{"compound": "CoAl", "space_group": "Pm-3m", "system": "free-standing 0.8 nm thick (110) film, 4 atomic layers, with 8.9 O atoms/nm² adsorbed in an ordered layer on the top face, 300 K, current along [1-10]", "method": "RPBE on rescaled PBEsol geometries", "remark": "not checked against measurements", "width-normalised Sharvin conductance G_Sh/W [G₀/nm]": 3.73, "Sharvin conductance per unit cross section G_Sh/A [×10¹⁵ S/m²]": 0.356, "Sharvin conductance per unit area relative to the bulk value": 0.849, "fraction of bulk conductivity at the same constant scattering time": 0.329, "G_bal/G_bal,clean along the same crystal direction": 0.648}
{"compound": "4H-CSi", "system": "Ge-for-Si substitution paired with a C-on-Si antisite defect (Ge(Si)–C(Si)), 4H polytype, charge 0, Cs symmetry, local vibrational mode: the 4th highest of 4, mainly a stretch of C-C, in a phonon gap", "method": "DFT (r2SCAN)", "remark": "its lab check passed, but had no case like this", "harmonic wavenumber [cm-1]": 685, "harmonic wavenumber ν̃ with the defect's carbon-12 atom replaced by carbon-13 [cm-1]": 682, "wavenumber ν̃ in the harmonic approximation (C-13 replacing one C-12 atom 1.68 Å away from the defect's C) [cm-1]": 673}
{"compound": "the gas-phase dissociation Si(OH)4 → Si(OH)3 + OH", "method": "ωB97M-V//ωB97X-D3(BJ)", "remark": "not checked against measurements", "bond strength (BDE, 0 K) [eV]": 5.91}
{"compound": "CTa2", "space_group": "P-3m1", "system": "Si diffusion via vacancies, substitutional on the Ta site, paired with V_Ta", "method": "PBEsol on r²SCAN geometries", "remark": "the same calculation in r2SCAN missed its lab check", "activation energy for diffusion with a frozen-in vacancy concentration [eV]": 2.62}
{"compound": "α-OSn", "system": "Cl in an interstitial position (Cl(i))", "method": "r²SCAN+rVV10 with HSE06 band edges + a hydrogenic model with r²SCAN's band mass", "remark": "an unsure finite-size correction; a lower state may be missing; this method missed its lab check", "E(+1/0) - E_VBM [eV]": 0.26, "E_CBM - E(+1/0) [eV]": 0.01}
{"compound": "formation of ring-opened BBB* from cyclo[BBB]* on ruthenium (0001)", "method": "RPBE//rev-vdW-DF2", "remark": "not checked against measurements", "ΔE_r (each adsorbed species calculated separately) [eV]": -0.86}
{"compound": "α-quartz SiO2(0001) with a geminal silanol density of 9.7 nm⁻²", "system": "C atom (in C3H9Si; bonded to 3 H and Si; one of 3 alike) of the adsorbed product of the step O-H* + SiMe3(NMe2) → O-SiMe3* + HNMe2, adsorption density 0.70 nm⁻²", "method": "r²SCAN on r²SCAN+rVV10 geometries", "remark": "the product may have lower forms", "ground-state Bader charge of C [e]": -0.79, "q_Bader(C) with the core hole (hole charge included) [e]": -1.41, "gain in QTAIM electron population of the adsorbate due to the core hole (exaggerates the charge transfer)": 0.07, "range (max − min) of C 1s shifts over like atoms in the initial-state approximation [eV]": 0.06}
{"compound": "elementary step Ni(CO)4* + O* → Ni(CO)3* + CO2* on Ni(111)", "method": "harmonic transition-state theory on r²SCAN+rVV10//rev-vdW-DF2", "remark": "the same calculation in rev-vdW-DF2 missed its lab check on barriers; the barrier may be far too high, as the path may not begin at the reactant's lowest pose; only an estimate, as no saddle converged; a reactant or product has no intact minimum", "log10 of the forward rate constant in site⁻¹ s⁻¹ at 200 °C and unit coverages": 1.6, "log10 of the forward rate constant in site⁻¹ s⁻¹ at 300 °C and unit coverages": 3.6, "log10 of the forward rate constant in site⁻¹ s⁻¹ at 400 °C and unit coverages": 4.9}
{"compound": "gaseous Mo(SiCl3)Cl3", "method": "PW6B95-D3(BJ)//ωB97X-D3(BJ)", "remark": "the singlet is spin-contaminated, so the true gap may be twice this", "singlet–triplet gap (E_S − E_T) [kJ mol⁻¹]": 32.5}
{"compound": "MgO(100) at zero adsorbate coverage", "system": "reaction Mg* + WCl6(g) → [1 W in Mg's place, with 4 Cl adsorbed]* + MgCl2(g) at a top Mg atom (originally bonded to 5 O), 1.41 nm² slab cell", "method": "r²SCAN+rVV10", "remark": "not checked against measurements", "calculated reaction energy of the conversion reaction [eV]": -2.09}
{"compound": "the reaction RhF6* + AlI3* → RhF5* + AlFI3* on Al/Rh-terminated RhAl(110)", "method": "optB88-vdW//rev-vdW-DF2", "remark": "the same calculation in rev-vdW-DF2 missed its lab check; no saddle, as the path falls straight to the products; further bonds break past the saddle; the top lies below the separated reactants or products", "ΔE_max of the proposed path vs. separately adsorbed reactants [eV]": -1.76}
{"compound": "an extra Ir atom in amorphous Ru37Ta37N26", "system": "relaxed from the largest voids, mean over sites", "method": "RPBE on r²SCAN geometries", "remark": "not checked against measurements; a learned potential made the glass", "heat of solution relative to bulk Ir [eV]": 1.00}
{"compound": "bare α-Al2O3(0001)", "system": "etch step CH3Cl(g) → CH3 (on 1 O) + Cl (on 1 Al) (CH3Cl breaking its C-Cl bond), 1.37 nm² cell", "method": "RPBE//r²SCAN+rVV10", "remark": "not checked against measurements", "initial-state adsorption energy E_ads (negative values indicate binding) [eV]": -0.34, "reaction energy from the separated reactants to the product [eV]": -1.02}
{"compound": "dissociation of adsorbed IrO3 into adsorbed IrO2 and O on Ir(211)", "method": "harmonic transition-state theory on optB88-vdW//rev-vdW-DF2", "remark": "the same calculation in rev-vdW-DF2 missed its lab check on barriers", "log10 k_f(200 °C) in s⁻¹": 9.1, "log10 k_f(300 °C) in s⁻¹": 9.8, "log10 k_f(400 °C) in s⁻¹": 10.3, "log10 of the site-normalized backward rate constant in s⁻¹ at unit coverages, 300 °C": -1.6}
{"compound": "Si(100)-(2×1), with one H on each dimer atom", "system": "band of the C-H stretch of CH2 bonded to C and N (the higher in wavenumber of 2 such; 2 modes per cell) at the reacting site after the step Si-H* + Hf(NEtMe)4 → Si-Hf(NEtMe)3* + HNEtMe, 1.2 nm² cell", "method": "r²SCAN+rVV10", "remark": "not checked against measurements; this method's intensities are noisy on Si and Ge, and weak ones by twofold or more; the product may have lower forms", "per-cell infrared absorption intensity for light polarized normal to the surface [km/mol]": 2.2}
{"compound": "amorphous indium gallium zinc oxide with an atomic ratio of In:Ga:Zn = 10:1:1", "system": "In atom (neighbours O at 2.09, 2.11 and 2.27 Å; nearest metal In at 3.20 Å; 2.19 Å from the defect) with the most spin in its sphere at an O vacancy (charge +1; the missing O was bonded to 3 In and 1 Zn; nearest metals In at 2.2 Å, In at 2.2 Å, Zn at 2.7 Å, In at 2.8 Å and Zn at 3.7 Å)", "method": "DFT (r2SCAN)", "remark": "a learned potential made the glass; this form is never the stable one in HSE06", "s-like net spin within the atom's PAW radius [electrons]": 0.145, "p spin population ρ_p inside the atom's PAW sphere [electrons]": 0.088, "local d spin magnetization in the PAW sphere [electrons]": -0.001}
{"compound": "gas-phase dissociative electron attachment e⁻ + MoO2(OMe)2 → MoO(OMe)2 + O⁻", "method": "ωB97M-V//ωB97X-D3(BJ)", "remark": "not checked against measurements; unsure, as CCSD(T) disagrees; a ground state's spin is unsure", "minimum energy thermochemically required for the reaction at 0 K [eV]": 4.84}
{"compound": "amorphous indium gallium zinc oxide with an atomic ratio of In:Ga:Zn = 2:2:1", "system": "Ga atom (bonded to 4 O; 2.80 Å from the defect) at interstitial H (charge -1; as a hydroxyl; nearest metals Zn at 2.5 Å, Ga at 2.5 Å, In at 2.7 Å, Ga at 2.8 Å and Ga at 2.8 Å)", "method": "DFT (r2SCAN)", "remark": "such values missed their lab check; a learned potential made the glass; metals trap two of the electrons, and in HSE06 such forms are almost never as stable as charge +1", "⁷¹Ga C_Q [MHz]": -18.6, "electric field gradient asymmetry parameter": 0.36}
{"compound": "clean (100)-oriented TiN surface", "system": "reaction Ru(chd)(CO)3 → Ru(chd)(CO)2* + CO* (Ru(chd)(CO)3 = tricarbonyl(1,3-cyclohexadiene)ruthenium) at a full inhibitor layer of bis(dimethylamino)dimethylsilane (bound by SiMe2(NMe2)2 → SiC4H12N* + C2H6N*; 1.1 per nm²), less one molecule per cell,, in-plane cell area 1.78 nm²", "method": "optB88-vdW//r²SCAN+rVV10", "remark": "not checked against measurements", "ΔE_rxn (separated reactants → adsorbed products) [eV]": -0.46}
{"compound": "a-InGaZnO4 at a low density of 5.24 g/cm³", "system": "O atom (bonded to 2 In and 1 Zn; 2.87 Å from the defect) at an O vacancy holding two H (charge +2; as one H on metal and a hydroxyl; the missing O was bonded to 2 Ga and 1 Zn; nearest metals Ga at 1.8 Å, Zn at 2.0 Å, Ga at 2.7 Å, Zn at 3.1 Å and Zn at 3.6 Å)", "method": "DFT (r2SCAN)", "remark": "such values missed their lab check; a learned potential made the glass", "C_Q (e²qQ/h) of ¹⁷O [MHz]": -3.97, "electric field gradient asymmetry parameter": 0.37}
{"compound": "Pt", "space_group": "Fm-3m", "system": "free-standing [100] nanowire (d = 0.44 nm), 4 atoms per period", "method": "RPBE on rescaled PBEsol geometries", "remark": "this method missed its lab check on elements' work functions", "work function [eV]": 4.80}
{"compound": "MoOI2 adsorbed on the Si-terminated (112) surface of tetragonal MoSi2", "method": "rev-vdW-DF2", "remark": "some starts fell apart, so it may be short-lived", "d(Mo–O) in the adsorbate [Å]": 2.07}
{"compound": "V adatom on suspended graphene with a double vacancy in which 4 of the edge carbons are substituted by O", "system": "adsorption minimum, periodically repeated 70-atom sheet", "method": "r²SCAN+rVV10", "work function of the face carrying the atom [eV]": 3.67}
{"compound": "gaseous SiMe2(NMe2)", "system": "name: (dimethylamido)dimethylsilicon", "method": "binary-encounter-Bethe (BEB) theory on Hartree-Fock orbitals with an ωB97M-V threshold", "remark": "not checked against measurements", "electron-impact TICS at 8 eV [Å²]": 0.379, "electron-impact TICS at 10 eV [Å²]": 0.824, "electron-impact TICS at 12 eV [Å²]": 1.39, "electron-impact TICS at 15 eV [Å²]": 2.70, "electron-impact TICS at 20 eV [Å²]": 6.43, "electron-impact TICS at 30 eV [Å²]": 11.9}
{"compound": "gas-phase dissociation AuMe3⁻ → AuMe2⁻ + CH3", "method": "ωB97M-V//ωB97X-D3(BJ)", "remark": "not checked against measurements", "D(0 K) [eV]": 0.29}
{"compound": "amorphous HfO2 film surface with an areal OH density of 6.7/nm²", "system": "reaction O-H* + HfCpCl3 → O-HfCl3* + CpH (HfCpCl3 = trichloro(cyclopentadienyl)hafnium) at a full inhibitor layer of bis(dimethylamino)dimethylsilane (bound by SiMe2(NMe2)2 + H* → SiC4H12N* + C2H7N; 1.7 per nm²), less one molecule per cell,, in-plane cell area 1.19 nm²", "method": "r²SCAN+rVV10", "remark": "not checked against measurements; includes a rearrangement of the surface; one patch of a glass that a learned potential made; other bonds change too", "ΔE_rxn (separated reactants → adsorbed products) [eV]": -1.50}
{"compound": "splitting of chemisorbed CHC into adsorbed C2 and a hydrogen adatom on Al-terminated θ-CuAl2(001)", "method": "rev-vdW-DF2", "remark": "the surface itself rearranges", "d_TS(C-H), breaking bond [Å]": 1.76, "abs(ν_imag) at the TS, rigid slab [cm-1]": 630, "total net Bader charge of the adsorbed species in the TS geometry [e]": -2.39, "change in forward activation energy on including zero-point energy [eV]": -0.13}
{"compound": "gaseous triisopropoxooxovanadium (VO(OiPr)3)", "system": "C atom (bonded to H, O and 2 C; one of 3 alike), gas phase, single molecule", "method": "HSE06 ΔSCF on r²SCAN+rVV10 geometries", "remark": "its lab check passed, but lacked some of these elements", "C 1s BE (vs. E_vac, one-point calibration to experiment) [eV]": 292.03, "ΔBE(C 1s) vs. gas-phase CH4 (reference C bonded to 4 H) [eV]": 1.19}
{"compound": "W", "space_group": "Im-3m", "system": "uniaxial tension along [111] superimposed on a constant hydrostatic pressure of 8 GPa, other stress components relaxed, stress and strain relative to the hydrostatic state", "method": "DFT-PBEsol", "remark": "not checked against measurements", "ideal tensile strength (first maximum of the true stress) [GPa]": 45.5, "engineering tensile strain at peak stress [%]": 25}
{"compound": "polar Pca2₁ HfO2 with cation-site fractions of 3.12% Gd and 3.12% Ta", "system": "at zero stress, one Hf30GdTaO64 SQS realization, spatially uniform switching, roles of polar and spacer layers exchanged", "method": "DFT-PBEsol", "remark": "not checked against measurements; another path to the same state is lower", "ferroelectric switching barrier [meV per formula unit]": 82.6}
{"compound": "gas-phase dissociation GeCl2(NCMe) → GeCl(NCMe) + Cl", "system": "NCMe: acetonitrile", "method": "r²SCAN-D4//ωB97X-D3(BJ)", "remark": "not checked against measurements", "bond strength (BDE, 0 K) [eV]": 3.96}
{"compound": "the reaction Al(CH3CH(CH3)O)(N(CH3)2)2* → Al(N(CH3)2)2* + CH3CH(CH3)O* on Al-terminated Al3Ti(110)", "method": "harmonic transition-state theory on rev-vdW-DF2", "remark": "this method missed its lab check on barriers", "log10 k_f(200 °C) in s⁻¹": 6.3, "log10 k_f(300 °C) in s⁻¹": 7.6, "log10 k_f(400 °C) in s⁻¹": 8.4, "log10 of the site-normalized backward rate constant in s⁻¹ at unit coverages, 300 °C": 6.1, "log10 of the reaction probability per incident gas molecule at 300 °C": 0.0}